Calculated properties

RPA@PBEsol//r2SCAN+rVV10 predicts that acetylacetone (enol) adsorbed on hydroxylated α-Al2O3(0001), with 15.3 bridging OH per nm² (undissociated, 0.73 molecules/nm²) (remark: not checked against measurements) has an adsorption energy (negative if bound) of -0.57 eV.

HSE06-D3//r2SCAN+rVV10 predicts that Cl/Ge(100)-p(2×2) (bare surface, buckled dimers) (adsorbate loading of 0.78 per nm²) (remark: the same calculation in r2SCAN+rVV10 missed its lab check) has an adsorption energy (negative if bound) of -3.37 eV and an adsorption energy (against half a free Cl2 molecule) of -2.05 eV.

HSE06-D3//r2SCAN+rVV10 gives Zr(NMe2)4 adsorbed on α-cristobalite SiO2(101) with 2.4 OSiMe3 and 2.4 OH per nm² (undissociated, 0.61 molecules/nm²) (remark: not checked against measurements; one of several forms of this termination) an adsorption energy (negative if bound) of -0.88 eV.

rev-vdW-DF2 gives MoF₆* on NH-precovered Mo(110), 10.7 NH nm⁻² (in-plane cell area 1.12 nm²) (remark: this method missed its lab check on clean surfaces) an adsorption energy (negative if bound) of -2.47 eV and a change in adsorption energy from the clean surface (positive if weaker) of 0.12 eV.

r2SCAN+rVV10 gives Si(OEt)4 adsorbed on hydroxylated monoclinic ZrO2(-111), with 4.5 bridging OH per nm² (undissociated, 0.75 molecules/nm²) (remark: not checked against measurements; a bond of the surface opens) an adsorption energy (negative if bound) of -2.55 eV.

vdW-DF2 gives benzene adsorbed on bare Ru(0001) (coverage 0.99 per nm², intact) (remark: the same calculation in r2SCAN+rVV10 missed its lab check) an adsorption energy (negative if bound) of -0.74 eV.

RPBE-D3//r2SCAN+rVV10 gives N₂H₄ adsorbed on the clean, buckled-dimer Si(100)-p(2×2) surface (undissociated, 0.85 molecules/nm²) (remark: the same calculation in r2SCAN+rVV10 missed its lab check; at best metastable, as a reacted form is lower in r2SCAN+rVV10) an adsorption energy (negative if bound) of -1.58 eV.

RPBE-D3//r2SCAN+rVV10 gives fluorinated m-HfO₂(1̄11) (18.3 F/nm²) with adsorbed BH₃ (undissociated, 0.76 molecules/nm²) (remark: not checked against measurements; counts from the monomer, though the vapour can be largely dimers; the surface is metastable, as it has a lower form) an adsorption energy (negative if bound) of -0.48 eV.

RPBE-D3//r2SCAN+rVV10 predicts that SiH3(NMe2) adsorbed on Si0.5Ge0.5(100), with OH on each dimer's Si and H on its Ge, on alternate sides of the row (undissociated, 0.82 molecules/nm²) (remark: not checked against measurements; one random arrangement of the alloy) has an adsorption energy (negative if bound) of -0.62 eV.

r2SCAN+rVV10 gives CH₂ on Ir(111) precovered with 0.25 ML O in fcc sites, (2×2) cell (undissociated, 0.98 molecules/nm²) (remark: not checked against measurements; partly dissociated, with a bond stretched by over 18%; at best metastable, as a reacted form is lower in r2SCAN+rVV10) an adsorption energy (negative if bound) of -4.12 eV.

RPBE//rev-vdW-DF2 gives the CH₂CH₂CH₂CH₂CHCH ring adsorbed on W(110) (remark: the same calculation in rev-vdW-DF2 missed its lab check) an adsorption energy (negative if bound) of -0.47 eV and a formation energy (against CH4(g) and H2(g)) of 5.56 eV.

ωB97M-V//r2SCAN+rVV10 predicts that C2H2 adsorbed on bare anatase TiO2(101) (coverage 0.86 per nm², intact) has an adsorption energy (negative if bound) of -0.60 eV.